DFT results

Within r2SCAN, the (10-11) surface of Ni3Pb2S2 (space group R-3m) (ending in half a plane of NiPb over S) is found to have a surface energy of 0.8 J/m2.
Within r2SCAN, Sc4GeAs2Se(111) (space group #10) (Sc4GeAs2Se-terminated, with Sc4GeAs2Se beneath) is found to have a surface energy of 0.7 J/m2.
Within r2SCAN, Hf3Ge(100) (space group #86) (Hf-terminated, with Ge and Hf beneath) is found to have a surface energy of 2.0 J/m2.
SnAu2Gd2(110) (space group #127) (terminated by a half layer of Sn, with Gd beneath) was studied in r2SCAN, where its surface energy equals 1.1 J/m2.
Within r2SCAN, the (110) surface of SmPt4In (space group F-43m) (ending in half a plane of Pt over SmPt2In) is found to have a surface energy of 1.3 J/m2.
Within r2SCAN, ThCr2Si2-type Co2SrP2(103) (space group #139) (Co-terminated, with P beneath) is found to have a surface energy of 1.0 J/m2.
Within r2SCAN, Pb8InRb5(01-12) (space group #166) (RbPb-terminated, with Rb beneath) is found to have a surface energy of 0.2 J/m2.
IrGe(001) (space group #62) (Ge-terminated, with Ir beneath) was studied in r2SCAN, where its surface energy equals 1.6 J/m2.
Experimentally, V (bcc, Im-3m) has a mean surface energy of 2.5 J/m². Within r2SCAN, bcc V(100) (V-terminated, with V beneath) is found to have a surface energy of 2.6 J/m2.
Within r²SCAN+rVV10, the (011) surface of C16H12NiO12 (space group P-1) (ending in O over H and CH) is found to have a surface energy of 0.3 J/m2.
Within r2SCAN, NiTmGe(001) (space group #62) (Tm-terminated, with NiGe beneath) is found to have a surface energy of 1.9 J/m2.
The (100) surface of Ti6Rh7Al16 (space group Fm-3m) (ending in half a plane of Rh over Ti) was studied in r2SCAN, where its surface energy equals 2.0 J/m2.
The (010) surface of PtGe2 (space group Pnnm) (ending in Ge over Pt) was studied in r2SCAN, where its surface energy equals 1.2 J/m2.
Within r2SCAN, Sn2Mg4Ca(211) (space group #136) (Mg-terminated, with MgSn beneath) is found to have a surface energy of 0.7 J/m2.
Pt5La(10-11) (space group #191) (terminated by a half layer of Pt, with Pt and LaPt2 beneath) was studied in r2SCAN, where its surface energy equals 1.8 J/m2.
Within r2SCAN, the (001) surface of Sm2BiO2 (space group I4/mmm) (ending in half a plane of Bi over Sm) is found to have a surface energy of 1.0 J/m2.
Within r²SCAN+rVV10, antifluorite Rb2Se(111) (space group #225) (Rb-terminated, with Se beneath) is found to have a surface energy of 0.2 J/m2.
The (110) surface of rock-salt MnO (space group Fm-3m) (ending in MnO over MnO) was studied in r²SCAN+U, where its surface energy equals 1.6 J/m2.
The (001) surface of WO3 (space group P-421m) (ending in half a plane of O over W) was studied in r2SCAN, where its surface energy equals 0.5 J/m2.
Within r2SCAN, CoNb4P(101) (space group #124) (terminated by 2 Nb, with CoP beneath) is found to have a surface energy of 2.4 J/m2.
Cu3Ni(111) (space group #221) (Cu3Ni-terminated, with Cu3Ni beneath) was studied in r2SCAN, where its surface energy equals 1.7 J/m2.
Within r2SCAN, C-type Sc2O3(201) (O-terminated, with Sc, ScO2, 2 O and O beneath) is found to have a surface energy of 2.0 J/m2.
Within r2SCAN, Bi2TmO4Cl(102) (space group #123) (O-terminated, with O and Bi beneath) is found to have a surface energy of 0.6 J/m2.
In experiments on SiC (hexagonal, P63mc), the mean surface energy is 3 J/m². Within r2SCAN, 2H-SiC(11-20) (SiC-terminated, with SiC beneath) is found to have a surface energy of 2.9 J/m2.
Within r2SCAN, SrCuO4(001) (space group #2) (O-terminated, with O and SrO beneath) is found to have a surface energy of 0.4 J/m2.
ordered Sr0.2Ca0.8O(010) (space group #12) (SrCa4O5-terminated, with SrCa4O5 beneath) was studied in r2SCAN, where its surface energy equals 1.6 J/m2.
Within r2SCAN, Cu2SrGeS4(10-10) (space group #154) (S-terminated, with S and Sr beneath) is found to have a surface energy of 0.7 J/m2.
Ag2SiTe3(100) (space group #14) (AgTe-terminated, with Ag beneath) was studied in r²SCAN+rVV10, where its surface energy equals 0.4 J/m2.
Within r2SCAN, the (10-11) surface of GaAlO2 (space group R-3m) (ending in half a plane of Ga over O) is found to have a surface energy of 1.6 J/m2.
The (100) surface of LaInO (space group P4/nmm) (ending in LaInO over LaInO) was studied in r2SCAN, where its surface energy equals 0.7 J/m2.
Zr3S(001) (space group #63) (terminated by a half layer of ZrS, with Zr beneath) was studied in r2SCAN, where its surface energy equals 1.8 J/m2.
Within r2SCAN, the (111) surface of spinel MgRh2O4 (space group Fd-3m) (ending in half a plane of Rh over Mg) is found to have a surface energy of 2.0 J/m2.